Computed values

We ran transition-state theory on ωB97M-V//r2SCAN+rVV10 on the reaction ethanedithiol → C2H5S2* + H* (by S-H scission; ethanedithiol = 1,2-ethanedithiol) on non-crystalline HfO₂ with 6.7 surface OH groups per square nanometer (1.19 nm² supercell, gas pressure 10 Pa) (remark: r2SCAN+rVV10 missed its lab check on sticking probabilities; one patch of a glass that a learned potential made; the product can fall back, so it assumes a further step that takes 1 s; with estimated vibrations) and found that its log10 of the site-normalized net reaction rate in s⁻¹ at 150 °C, with competing channels neglected is -4.9, its log10 of the site-normalized net reaction rate in s⁻¹ at 250 °C, with competing channels neglected is -6.3, its log10 of the site-normalized net reaction rate in s⁻¹ at 350 °C, with competing channels neglected is -7.5 and its log10 of the site-normalized net reaction rate in s⁻¹ at 450 °C, with competing channels neglected is -8.3.